Simulation summary

[r2SCAN] H-passivated Si0.5Ge0.5(100)-2×1 (one H on every dimer atom) after an uptake of 3.3 HCl/nm², recoil ejection of GeHSiCl3 from the surface, outward normal recoil of the whole GeHSiCl3 group, 1 Ge-Ge and 1 Ge-Si bonds to the surface, Ge 3.46 Å below the highest atom, 1.22 nm² cell at 0 K (remark: Bader's method divides the host's own bonds unreliably): Bader charge on the kicked Ge atom before the kick = 0.15 e, average Bader charge on the bonded Ge neighbours prior to recoil = -0.12 e, average Bader charge on the bonded Si neighbours prior to recoil = 0.11 e